Relaxed structures from a DFT study of interstitial Ga near the interface of amorphous Al2O3 on amorphous InGaZn4O7

They can include metastable forms and reference structures, such as a clean host or a free molecule. Learned potentials proposed many of the starting structures, and made any amorphous part.

A periodic cell (Al52Ga12In11O155Zn44, charge +3), relaxed in HSE06:
274
Lattice="11 0 0 0 11 0 0 0 25.5228" pbc="T T T"
Zn 0.507 1.388 0.071
O 5.536 3.973 0.122
O 8.384 7.584 0.182
Al 10.603 4.596 0.345
Zn 5.039 8.561 0.349
Ga 6.599 0.46 0.41
In 7.235 5.61 0.482
Zn 2.106 7.041 0.514
O 6.939 9.681 0.545
O 3.193 8.883 0.756
Zn 8.507 2.364 1.337
O 2.94 5.566 1.423
O 5.97 7.088 1.446
O 3.847 1.809 1.604
O 10.36 1.682 1.737
O 6.747 1.357 2.025
O 7.691 4.078 2.038
In 7.72 8.379 2.034
In 5.512 3.111 2.207
O 10.74 4.537 2.167
O 1.098 7.578 2.229
Zn 4.403 6.396 2.446
Zn 2.596 9.022 2.642
Zn 10.695 10.992 2.557
Zn 1.374 5.656 2.682
O 9.459 9.548 2.758
O 1.585 10.711 2.99
Ga 3.03 1.008 3.06
Zn 0.304 2.785 3.155
O 8.829 6.889 3.241
Zn 10.61 8.016 3.317
O 4.764 4.726 3.356
Zn 6.039 0.281 3.51
In 9.005 4.718 3.603
O 6.914 9.435 3.588
O 3.737 7.772 3.68
O 4.173 10.686 3.668
O 2.084 2.424 3.804
O 4.957 2.214 4.15
Ga 8.606 10.229 4.39
Zn 5.355 8.505 4.475
O 1.829 5.402 4.586
O 10.189 0.293 4.701
O 10.287 3.376 4.777
In 3.321 3.781 4.81
Zn 5.88 5.263 4.855
O 0.691 8.404 4.947
Zn 0.939 10.397 4.946
O 7.419 0.568 5.027
O 7.492 4.102 5.024
Ga 8.206 7.232 5.031
Zn 2.408 7.295 5.082
O 6.444 6.999 5.173
Zn 4.196 0.075 5.611
O 9.33 5.866 5.636
O 8.859 8.835 5.616
In 6.301 2.477 5.723
Zn 9.673 1.707 5.953
O 2.324 0.117 6.105
In 0.334 4.786 6.058
O 5.327 9.531 6.098
O 4.843 4.231 6.194
O 1.975 3.567 6.741
In 10.562 8.116 6.735
Zn 6.778 10.624 6.668
Ga 8.336 4.361 6.754
O 3.148 7.824 6.798
O 5.271 1.152 6.905
O 8.088 2.412 7.008
Zn 1.714 1.636 7.065
O 0.743 6.411 7.358
Zn 2.437 9.574 7.404
O 10.849 1.509 7.625
Zn 4.852 8.522 7.626
O 9.912 4.42 7.74
O 0.597 9.494 7.784
Zn 5.144 5.22 7.86
O 7.072 4.849 7.969
O 9.105 7.566 8.161
Zn 2.478 6.751 8.252
O 7.4 10.587 8.441
Zn 4.361 0.98 8.585
Ga 2.361 3.766 8.6
Zn 7.523 6.539 8.635
O 5.589 7.072 8.557
Zn 7.442 1.572 8.651
O 3.881 10.05 8.7
Zn 0.226 0.01 8.834
Zn 10.461 6.007 8.833
O 2.747 2.001 8.914
Zn 10.367 2.909 8.872
O 3.499 5.128 8.994
In 8.4 9.104 9.451
O 0.832 4.009 9.609
O 5.862 1.516 9.861
O 2.573 7.613 9.953
O 9.816 10.437 10.023
O 8.843 2.259 10.118
O 1.413 0.084 10.442
O 7.615 7.448 10.445
O 10.665 6.878 10.499
Zn 5.609 7.349 10.474
In 2.967 9.594 10.598
Zn 5.712 10.613 10.723
Ga 8.849 0.634 11.093
Zn 3.563 5.267 11.135
Ga 1.278 7.272 11.19
In 2.287 1.8 11.257
Ga 5.447 2.599 11.281
O 6.64 3.998 11.349
O 4.875 8.925 11.299
O 3.787 3.334 11.404
Ga 8.385 3.569 11.405
O 7.475 10.476 11.379
O 3.973 0.34 11.496
Zn 0.465 4.519 11.477
Zn 0.037 10.134 11.637
Zn 9.054 7.016 11.708
O 9.538 4.898 11.762
O 5.027 6.222 11.986
O 1.383 8.856 12.089
O 0.659 2.746 12.239
O 1.867 5.787 12.165
O 9.95 0.465 12.509
O 9.513 8.667 12.696
O 8.388 2.463 12.925
Zn 6.488 5.335 12.858
Zn 4.795 7.911 13.038
O 5.618 1.725 13.094
Zn 7.927 9.672 13.135
Al 4.211 0.533 13.232
Ga 10.221 2.117 13.344
O 2.936 1.639 13.47
O 8.025 6.312 13.593
Zn 9.714 5.442 13.82
Zn 0.079 8.553 13.778
Zn 4.262 3.242 13.941
O 3.097 7.585 13.952
Al 2.141 6.089 14.101
O 6.414 8.455 14.08
Ga 7.054 2.352 14.208
Zn 1.575 2.724 14.242
O 2.71 4.397 14.278
O 0.338 6.645 14.315
O 4.255 10.098 14.273
O 10.333 3.791 14.435
O 6.201 4.048 14.391
O 7.204 10.785 14.597
O 0.164 1.434 14.715
O 1.245 9.739 14.798
Al 2.872 9.042 14.926
Al 7.606 7.419 14.96
Al 5.804 9.837 15.262
Al 0.34 0.02 15.643
O 7.799 1.917 15.828
O 9.087 7.819 15.824
O 4.201 2.824 15.886
Al 8.121 0.202 16.037
Al 6.077 4.902 16.017
O 9.687 10.41 15.966
Al 10.701 3.721 16.14
O 4.411 5.421 16.091
O 2.002 6.039 16.07
O 6.732 6.515 16.14
Al 3.011 4.232 16.174
Al 0.346 6.675 16.154
O 1.427 3.231 16.302
O 5.307 0.137 16.561
O 3.232 8.624 16.555
O 10.22 5.416 16.664
O 6.48 8.965 16.675
O 7.477 4.244 16.956
Al 9.755 8.943 16.973
Al 4.736 1.718 17.106
O 0.386 8.216 17.051
O 0.863 0.481 17.177
O 9.795 2.88 17.315
Al 3.476 6.289 17.433
Al 1.552 1.969 17.611
Al 7.912 2.571 17.558
Al 8.678 5.363 17.62
O 7.709 0.07 17.766
Al 6.4 7.479 17.758
Al 2.005 8.678 17.8
O 3.222 1.5 17.996
O 3.064 4.572 17.968
Al 6.076 10.252 17.979
O 6.062 2.45 18.102
O 5.011 6.524 18.386
O 7.77 6.593 18.513
O 2.424 7.171 18.572
O 9.454 9.429 18.656
O 2.247 9.997 18.897
O 1.025 2.915 18.991
O 5.901 8.809 19.023
O 8.691 1.927 19.148
Al 10.139 3.056 19.165
O 9.166 4.59 19.169
O 5.095 0.163 19.312
Al 8.913 0.152 19.253
Al 3.321 0.328 19.299
Al 2.458 4.134 19.551
Al 5.684 3.08 19.699
O 6.409 4.673 20.038
O 1.079 5.302 20.042
Al 5.143 5.906 20.03
O 3.9 3.047 20.119
O 0.688 8.398 20.14
Al 9.965 8.509 20.057
Al 8.109 5.635 20.157
O 10.634 0.254 20.25
Al 1.973 6.96 20.291
Al 1.154 10.136 20.407
O 9.251 7.021 20.461
Al 4.977 8.621 20.522
O 3.523 5.541 20.592
O 7.736 10.751 20.56
O 2.401 0.431 20.809
Al 6.096 0.313 20.858
O 10.45 3.024 20.996
O 3.266 8.298 20.953
O 5.891 2.041 21.125
O 5.817 7.14 21.121
Al 0.485 4.389 21.402
O 5.253 9.953 21.625
Al 10.709 1.409 21.675
O 9.518 9.173 21.669
Al 4.239 2.554 21.82
O 2.096 3.772 21.985
O 8.342 5.535 22.013
O 1.774 6.637 22.112
Al 8.992 7.272 22.188
Al 8.352 10.431 22.235
O 0.902 10.084 22.344
Al 3.222 5.307 22.445
O 9.212 1.054 22.539
Al 2.294 0.306 22.593
Al 2.929 8.026 22.727
O 3.923 1.105 22.779
O 4.631 4.023 22.759
O 6.792 0.282 22.972
O 1.019 1.618 22.952
O 10.738 4.834 22.962
Al 5.911 7.193 22.985
O 7.576 7.913 22.962
O 4.165 6.782 23.093
O 7.514 3.346 23.347
Al 8.924 4.554 23.313
O 10.384 7.482 23.327
Al 10.565 9.33 23.307
Al 5.001 10.518 23.347
O 3.207 9.796 23.45
Al 7.857 1.628 23.5
Al 1.603 3.283 23.728
Al 0.827 6.325 23.66
Al 5.975 4.162 23.87
O 8.889 9.87 23.918
O 2.23 5.074 24.04
O 6.454 5.825 24.051
O 5.695 8.806 24.063
O 1.927 7.808 24.246
Al 7.585 8.825 24.519
O 2.991 2.744 24.714
O 4.991 0.369 25.037
O 0.24 9.495 25.033
Al 2.07 9.531 24.965
O 0.37 3.226 25.088
O 8.991 4.714 25.109
O 7.961 1.464 25.229
O 2.083 0.305 25.376
O 0.287 6.152 25.445
Al 3.542 1.303 25.464
Zn 3.482 4.42 25.509
Zn 10.302 7.838 25.513

A periodic cell (Al52Ga12In11O155Zn44, charge +2, net moment 1 μB), relaxed in HSE06:
274
Lattice="11 0 0 0 11 0 0 0 25.5228" pbc="T T T"
Zn 10.326 7.838 0.04
Zn 0.516 1.386 0.108
O 5.527 3.959 0.108
O 8.402 7.59 0.198
Al 10.613 4.591 0.339
Ga 6.597 0.452 0.437
Zn 5.044 8.561 0.364
In 7.242 5.611 0.49
Zn 2.111 7.045 0.519
O 6.945 9.674 0.557
O 3.193 8.889 0.761
Zn 8.511 2.345 1.361
O 2.944 5.572 1.421
O 5.973 7.093 1.447
O 3.842 1.806 1.599
O 10.364 1.67 1.742
O 7.677 4.068 2.02
O 6.756 1.33 2.057
In 7.723 8.38 2.063
In 5.525 3.103 2.205
O 10.759 4.533 2.154
O 1.078 7.584 2.213
Zn 4.405 6.403 2.452
Zn 10.665 10.994 2.609
Zn 1.38 5.667 2.696
Zn 2.594 9.018 2.661
O 9.448 9.537 2.809
O 1.57 10.704 2.996
Ga 3.015 1 3.053
Zn 0.308 2.789 3.162
O 4.764 4.723 3.346
O 8.818 6.89 3.273
Zn 10.614 8.009 3.351
Zn 6.036 0.261 3.559
In 9.011 4.719 3.577
O 6.914 9.426 3.629
O 3.745 7.773 3.692
O 4.158 10.689 3.667
O 2.086 2.416 3.813
O 4.976 2.213 4.142
Zn 5.347 8.504 4.544
Ga 8.583 10.206 4.47
O 1.857 5.401 4.594
O 10.175 0.276 4.734
O 10.285 3.372 4.783
In 3.339 3.772 4.807
Zn 5.875 5.28 4.83
O 7.482 4.127 5
O 0.72 8.378 4.97
Zn 0.931 10.375 4.962
Ga 8.198 7.23 5.07
Zn 2.457 7.284 5.134
O 7.395 0.522 5.154
O 6.439 6.998 5.249
Zn 4.163 0.079 5.617
In 6.322 2.467 5.703
O 9.329 5.86 5.66
O 8.884 8.812 5.68
Zn 9.684 1.702 5.978
O 2.298 0.093 6.139
In 0.364 4.765 6.052
O 5.296 9.574 6.116
O 4.866 4.238 6.196
Ga 8.382 4.385 6.687
O 1.996 3.548 6.767
O 3.244 7.808 6.836
In 10.591 8.038 6.755
O 5.215 1.205 6.909
Zn 6.676 10.732 6.865
O 8.098 2.444 6.982
Zn 1.714 1.629 7.08
O 0.799 6.367 7.379
Zn 2.473 9.53 7.41
O 10.856 1.488 7.651
O 9.921 4.396 7.727
Zn 5.022 8.594 7.732
Zn 5.101 5.223 7.835
O 0.623 9.402 7.838
O 7.089 4.612 8.086
O 9.087 7.382 8.133
Zn 2.529 6.765 8.275
Zn 4.34 1.048 8.61
Ga 2.328 3.793 8.622
O 5.63 6.969 8.561
O 6.758 9.918 8.619
Zn 7.245 2.673 8.745
O 3.859 10.102 8.726
Zn 7.527 6.351 8.757
Zn 0.21 10.955 8.816
Zn 10.374 2.898 8.876
Zn 10.541 5.931 8.877
O 2.71 2.039 9.006
O 3.503 5.111 9.048
In 8.396 8.931 9.347
O 0.785 4.101 9.603
O 5.887 1.729 9.742
O 9.635 10.446 9.867
O 2.594 7.62 9.979
O 8.816 2.396 10.116
O 1.364 0.055 10.442
Zn 5.782 10.455 10.355
O 10.655 6.955 10.488
Zn 5.595 7.324 10.476
O 7.617 7.352 10.495
In 2.965 9.614 10.608
Ga 8.73 0.679 10.945
Zn 3.579 5.254 11.161
Ga 1.278 7.289 11.191
In 2.306 1.768 11.254
Ga 5.463 2.563 11.311
O 4.87 8.913 11.283
O 4.063 0.385 11.397
O 6.661 4 11.369
O 3.82 3.341 11.538
Ga 8.419 3.624 11.499
Zn 0.505 4.517 11.512
O 7.315 10.707 11.474
Zn 10.935 10.118 11.571
O 9.595 4.943 11.808
Zn 9.077 7.04 11.752
O 5.03 6.222 12.017
O 1.339 8.881 12.086
O 0.702 2.748 12.237
O 1.872 5.806 12.176
O 9.911 0.555 12.315
O 9.495 8.75 12.676
Zn 6.494 5.348 12.877
O 8.415 2.542 13.01
Zn 4.802 7.935 13.027
O 5.63 1.739 13.121
Zn 7.874 9.75 13.078
Al 4.267 0.503 13.154
Ga 10.237 2.1 13.296
O 2.936 1.548 13.442
O 8.05 6.32 13.613
Zn 0.085 8.575 13.746
Zn 9.736 5.433 13.849
Zn 4.239 3.228 13.875
O 3.102 7.59 13.951
Al 2.144 6.093 14.1
O 6.432 8.471 14.073
Ga 7.053 2.365 14.239
Zn 1.596 2.676 14.231
O 4.275 10.09 14.241
O 2.7 4.389 14.28
O 0.342 6.672 14.316
O 10.407 3.79 14.437
O 6.208 4.062 14.404
O 0.165 1.373 14.645
O 7.204 10.803 14.618
O 1.248 9.725 14.811
Al 2.883 9.053 14.915
Al 7.617 7.439 14.961
Al 5.808 9.842 15.257
Al 0.343 0.009 15.638
O 9.093 7.819 15.846
O 7.799 1.919 15.858
O 4.199 2.809 15.855
Al 6.083 4.915 16.011
O 9.688 10.414 15.982
Al 8.12 0.203 16.056
Al 10.729 3.741 16.144
O 4.413 5.415 16.094
O 2.004 6.045 16.07
O 6.73 6.529 16.134
Al 0.352 6.696 16.148
Al 3.023 4.216 16.155
O 1.441 3.209 16.293
O 3.247 8.652 16.548
O 5.301 0.132 16.566
O 10.235 5.431 16.667
O 6.476 8.966 16.674
O 7.485 4.263 16.957
Al 9.763 8.949 16.985
Al 4.738 1.72 17.088
O 0.395 8.227 17.062
O 0.863 0.491 17.165
O 9.808 2.903 17.311
Al 3.476 6.269 17.435
Al 1.564 1.967 17.611
Al 7.92 2.595 17.559
Al 8.691 5.377 17.62
O 7.707 0.051 17.782
Al 6.399 7.478 17.752
Al 2.022 8.684 17.791
O 3.232 1.498 17.996
O 3.062 4.557 17.961
Al 6.071 10.248 17.982
O 6.062 2.457 18.093
O 5.015 6.514 18.383
O 7.773 6.599 18.514
O 2.435 7.175 18.566
O 9.464 9.431 18.667
O 2.247 10.002 18.895
O 1.032 2.912 18.99
O 5.897 8.802 19.023
O 8.701 1.928 19.134
Al 10.148 3.061 19.159
O 9.171 4.595 19.168
O 5.102 0.157 19.324
Al 8.914 0.151 19.255
Al 3.329 0.326 19.301
Al 2.463 4.13 19.552
Al 5.684 3.078 19.693
O 6.414 4.67 20.034
O 1.083 5.304 20.035
Al 5.15 5.905 20.031
O 3.904 3.044 20.117
O 0.697 8.398 20.147
Al 9.973 8.511 20.067
Al 8.112 5.639 20.158
O 10.641 0.256 20.254
Al 1.981 6.962 20.288
Al 1.16 10.137 20.413
O 9.256 7.023 20.463
Al 4.985 8.618 20.526
O 3.529 5.54 20.585
O 7.745 10.755 20.567
O 2.412 0.424 20.813
Al 6.104 0.312 20.873
O 10.454 3.027 20.989
O 3.274 8.297 20.951
O 5.898 2.043 21.12
O 5.828 7.137 21.122
Al 0.489 4.393 21.398
O 5.266 9.944 21.632
Al 10.713 1.414 21.675
O 9.523 9.175 21.674
Al 4.249 2.553 21.819
O 2.101 3.775 21.974
O 8.344 5.534 22.011
O 1.782 6.636 22.108
Al 8.999 7.27 22.194
Al 8.362 10.436 22.242
Al 3.227 5.306 22.444
O 0.909 10.08 22.35
O 9.218 1.061 22.547
Al 2.3 0.304 22.6
O 4.639 4.026 22.748
Al 2.935 8.026 22.727
O 3.935 1.101 22.775
O 1.03 1.623 22.934
O 6.796 0.287 22.964
O 10.74 4.836 22.953
Al 5.919 7.193 22.994
O 7.585 7.91 22.973
O 4.173 6.781 23.086
O 7.518 3.344 23.345
Al 8.926 4.554 23.314
O 10.392 7.48 23.323
Al 10.572 9.323 23.318
O 3.218 9.792 23.447
Al 5.011 10.509 23.356
Al 7.861 1.628 23.514
Al 1.609 3.279 23.723
Al 0.832 6.326 23.66
Al 5.976 4.16 23.872
O 8.894 9.873 23.922
O 2.236 5.07 24.032
O 6.46 5.823 24.053
O 5.704 8.804 24.071
O 1.937 7.806 24.243
Al 7.6 8.819 24.536
O 3.001 2.744 24.701
O 4.998 0.365 25.038
O 0.248 9.488 25.036
Al 2.077 9.53 24.968
O 0.376 3.217 25.078
O 9.002 4.719 25.101
O 7.949 1.461 25.24
O 2.089 0.309 25.346
O 0.296 6.147 25.435
Al 3.549 1.305 25.459
Zn 3.485 4.416 25.516

A periodic cell (Al52Ga11In11O155Zn44), relaxed in r2SCAN:
273
Lattice="11 0 0 0 11 0 0 0 25.5228" pbc="T T T"
Al 3.583 1.351 0.004
Zn 3.514 4.43 0.07
Zn 0.531 1.362 0.228
O 5.551 4.006 0.16
O 8.485 7.63 0.234
Al 10.62 4.591 0.389
Zn 10.472 7.896 0.396
Zn 5.043 8.604 0.36
Ga 6.618 0.5 0.484
In 7.303 5.669 0.543
Zn 2.169 7.013 0.473
O 6.974 9.722 0.537
O 3.194 8.873 0.789
Zn 8.537 2.357 1.428
O 5.961 7.142 1.418
O 2.931 5.6 1.478
O 3.896 1.884 1.657
O 10.365 1.659 1.809
O 6.789 1.417 2.068
O 7.706 4.097 2.09
O 0.901 7.613 2.081
In 7.691 8.454 2.07
O 10.738 4.548 2.199
In 5.585 3.197 2.308
Zn 4.408 6.509 2.463
Zn 1.323 5.704 2.706
Zn 2.451 8.991 2.676
Zn 10.75 10.987 2.749
O 9.495 9.516 2.785
O 1.65 10.738 2.829
Ga 3.004 1.001 3.048
Zn 0.305 2.778 3.211
O 8.652 6.884 3.176
O 4.784 4.856 3.363
Zn 10.538 7.931 3.439
O 6.907 9.566 3.592
Zn 6.134 0.545 3.736
In 8.977 4.743 3.705
O 3.743 7.891 3.677
O 2.118 2.458 3.808
O 4.274 10.885 3.751
O 5.23 2.451 4.323
Ga 8.616 10.22 4.426
Zn 5.322 8.773 4.53
O 1.834 5.428 4.571
O 10.273 0.263 4.726
O 10.196 3.295 4.759
In 3.347 3.834 4.818
Zn 5.8 5.526 4.879
O 0.82 8.36 4.861
O 7.641 0.679 5
Ga 8.205 7.261 5.021
Zn 2.509 7.274 5.133
O 7.535 4.582 5.293
O 9.82 6.19 5.292
O 6.429 7.234 5.253
Zn 0.792 10.281 5.375
O 8.942 8.829 5.629
Zn 4.212 0.301 5.668
Zn 9.408 1.675 5.917
In 0.27 4.707 6.036
In 6.319 2.974 6.12
O 5.434 9.841 6.127
O 2.353 0.139 6.166
O 4.689 4.597 6.217
In 10.632 7.816 6.628
O 1.942 3.532 6.715
O 3.284 7.899 6.789
Zn 6.821 0.105 6.891
O 5.116 1.464 6.95
Zn 1.619 1.621 7.073
O 7.879 1.836 7.218
Zn 8.151 5.22 7.217
O 0.885 6.263 7.444
O 0.551 9.495 7.395
Zn 2.505 9.574 7.465
O 10.754 1.435 7.551
Zn 5.146 8.715 7.641
O 9.834 4.379 7.652
O 9.002 7.019 7.851
O 6.705 4.203 8.046
Zn 5.145 5.353 8.001
Zn 2.651 6.784 8.218
O 5.619 7.116 8.545
O 6.765 9.928 8.538
Zn 4.287 1.028 8.597
Ga 2.265 3.835 8.552
Zn 10.959 10.82 8.636
Zn 10.174 2.831 8.732
O 3.853 10.13 8.773
O 2.657 2.056 8.913
Zn 7.086 2.49 8.867
Zn 10.512 5.805 8.872
In 8.166 8.499 9.022
O 3.441 5.109 9.108
O 0.703 3.942 9.569
O 9.472 10.114 9.711
O 5.732 1.476 9.905
O 2.496 7.69 9.883
O 8.743 2.271 10.065
O 1.226 10.919 10.164
Zn 5.903 10.32 10.291
O 10.596 6.908 10.431
Zn 5.652 7.284 10.433
O 7.547 7.595 10.742
In 2.936 9.615 10.656
Ga 8.697 0.473 10.768
In 2.089 1.707 10.956
Ga 1.247 7.236 11.112
Zn 3.576 5.117 11.195
O 4.864 8.947 11.277
Ga 5.36 2.435 11.416
O 6.596 3.85 11.401
Zn 10.825 9.929 11.358
Ga 8.367 3.479 11.46
Zn 0.475 4.445 11.451
O 3.697 3.196 11.554
O 7.247 10.796 11.575
O 9.56 4.81 11.718
Zn 9.063 7.064 11.729
O 3.499 0.362 11.791
O 10.037 0.579 11.995
O 5.009 6.182 11.961
O 1.29 8.828 12.035
O 1.829 5.752 12.114
O 0.81 2.707 12.259
O 9.519 8.776 12.677
Zn 6.498 5.322 12.805
O 8.445 2.458 13.024
Zn 4.797 7.901 12.977
Zn 7.802 9.624 12.999
O 5.581 1.632 13.178
Ga 10.263 1.983 13.18
Al 4.092 0.515 13.425
O 8.076 6.257 13.567
Zn 9.738 5.321 13.717
Zn 0.128 8.616 13.691
O 3.077 7.536 13.894
Al 2.076 6.067 14.035
Zn 4.313 3.234 14.06
O 6.435 8.369 14.081
Ga 7.05 2.329 14.211
Zn 1.62 2.67 14.178
O 0.262 6.672 14.198
O 6.223 4.058 14.343
O 2.756 4.41 14.265
O 4.273 9.967 14.329
O 3.192 1.608 14.367
O 10.486 3.733 14.373
O 0.206 1.248 14.503
O 7.25 10.701 14.62
Al 7.628 7.319 14.949
O 1.306 9.639 14.873
Al 2.917 8.911 14.969
Al 5.844 9.785 15.242
Al 0.393 10.979 15.612
O 7.787 1.888 15.846
O 9.103 7.794 15.841
Al 8.156 0.184 16.027
Al 5.907 4.782 16.049
O 4.353 5.687 16.011
O 1.839 6.027 15.983
Al 0.188 6.719 16.035
O 9.73 10.403 15.987
Al 10.74 3.761 16.098
O 4.603 3.238 16.152
Al 2.974 4.425 16.153
O 6.828 6.386 16.187
O 1.479 3.255 16.261
O 5.332 0.161 16.557
O 10.12 5.412 16.578
O 3.22 8.407 16.619
O 6.401 8.908 16.687
O 7.387 4.174 17.002
Al 9.745 8.944 16.991
O 0.892 0.526 17.126
Al 4.833 1.78 17.113
O 0.355 8.193 17.071
O 9.842 2.87 17.256
Al 3.501 6.493 17.398
Al 1.607 2.003 17.544
Al 8.563 5.375 17.534
Al 7.943 2.555 17.566
Al 6.415 7.455 17.772
Al 1.938 8.651 17.844
O 7.733 10.997 17.76
O 3.277 1.533 17.942
O 3.056 4.722 17.931
Al 6.072 10.242 17.978
O 6.152 2.336 18.223
O 5.024 6.54 18.415
O 7.78 6.606 18.55
O 2.416 7.188 18.636
O 9.478 9.419 18.682
O 1.083 2.943 18.939
O 2.227 10.028 18.864
O 8.774 1.902 19.115
Al 10.19 3.073 19.11
O 9.165 4.578 19.093
O 5.944 8.811 19.058
O 5.077 0.13 19.331
Al 8.931 0.135 19.257
Al 3.316 0.354 19.268
Al 2.487 4.191 19.488
Al 5.715 3.092 19.736
O 3.911 3.093 20.094
O 6.437 4.688 20.06
O 1.106 5.295 20.078
Al 8.169 5.62 20.146
Al 5.17 5.926 20.063
Al 9.993 8.503 20.081
O 0.718 8.408 20.162
O 10.662 0.246 20.275
Al 2.002 6.959 20.341
Al 1.176 10.142 20.437
O 9.314 6.995 20.469
O 3.547 5.573 20.626
Al 5.004 8.646 20.552
O 7.743 10.789 20.573
O 2.43 0.43 20.814
Al 6.091 0.335 20.866
O 10.502 3.024 20.951
O 3.284 8.332 20.985
O 5.866 2.054 21.159
O 5.834 7.161 21.163
Al 0.545 4.354 21.431
Al 10.721 1.425 21.681
O 9.515 9.178 21.668
O 5.28 9.974 21.66
Al 4.19 2.608 21.835
O 2.167 3.754 22.041
O 8.378 5.522 22.016
O 1.804 6.639 22.148
Al 9.02 7.269 22.198
Al 8.379 10.457 22.25
O 0.929 10.069 22.381
O 9.219 1.097 22.542
Al 3.255 5.329 22.5
Al 2.312 0.32 22.622
O 3.928 1.137 22.793
O 4.669 4.064 22.775
Al 2.949 8.057 22.763
O 1.033 1.634 22.949
O 6.817 0.301 23.007
O 10.774 4.785 22.985
Al 5.941 7.22 23.034
O 7.617 7.914 23.001
O 4.187 6.813 23.14
Al 8.94 4.556 23.342
O 10.417 7.474 23.298
O 7.523 3.356 23.37
Al 10.592 9.297 23.379
Al 5.04 10.546 23.386
O 3.242 9.818 23.486
Al 7.879 1.642 23.551
Al 0.816 6.344 23.69
Al 1.62 3.285 23.791
Al 5.994 4.187 23.921
O 8.934 9.902 23.924
O 2.252 5.094 24.087
O 6.499 5.848 24.086
O 5.729 8.831 24.083
O 1.931 7.84 24.26
Al 7.667 8.835 24.562
O 3.041 2.778 24.741
Al 2.094 9.562 25.013
O 5.017 0.402 25.074
O 9.012 4.707 25.134
O 0.268 9.511 25.092
O 0.404 3.201 25.158
O 7.998 1.485 25.276
O 2.126 0.347 25.377
O 0.293 6.141 25.446
